Zn6SSe5 (P3m1, no. 156) | LAK (remark: doubtful: it includes the strain energy of another functional's geometry) | formation energy: -0.9 eV/atom
Sb2Se2Te (R3m, no. 160) | vdW-DF-cx (remark: doubtful: it includes the strain energy of another functional's geometry) | formation energy: -0.2 eV/atom
CuSn2ZnO4 (P4/nmm) | LDA (remark: doubtful: it includes the strain energy of another functional's geometry) | formation energy: -1.3 eV/atom
GaAlSe3 (gallium aluminum selenide) (R-3, no. 148) | PBEsol | formation energy: -0.6 eV/atom
TiSiO4 (Cmmm, no. 65) | r2SCAN (remark: doubtful: it includes the strain energy of another functional's geometry) | formation energy: -3.0 eV/atom
2H-WSe2 | WC (remark: doubtful: it includes the strain energy of another functional's geometry) | formation energy: -0.6 eV/atom [experiment: formation enthalpy -185.3 kJ/mol (298 K)]
ZrSiC2 (R3m) | PET-OMAD-S (machine-learned potential) | formation energy: 0.0 eV/atom
intermetallic MnRu3 (P4/mmm, no. 123) | PBEsol (remark: doubtful: it includes the strain energy of another functional's geometry) | formation energy: 0.1 eV/atom
InAlN2 (indium aluminum nitride) (P3m1, no. 156) | PBE | formation energy: -0.5 eV/atom
intermetallic Ni6InSn (P4/mmm, no. 123) | PBE | formation energy: -0.1 eV/atom
TiReTe4 (titanium rhenium telluride) (P-6m2, no. 187) | rev-vdW-DF2 | formation energy: -0.2 eV/atom
MgZnO2 (magnesium zinc oxide) (P3m1, no. 156) | revPBE | formation energy: -1.9 eV/atom
HfPtSi (F-43m) | PBE (remark: doubtful: it includes the strain energy of another functional's geometry) | formation energy: -1.0 eV/atom
intermetallic HfCu (R-3m, no. 166) | PBEsol | formation energy: 0.2 eV/atom
MoNbCSi (P3m1, no. 156), ordered, space group P3m1, 57% unlike pairs | AM05 (remark: doubtful: it includes the strain energy of another functional's geometry) | formation energy: -0.3 eV/atom
Nb2AsP (Cc, no. 9) | r2SCAN | formation energy: -0.9 eV/atom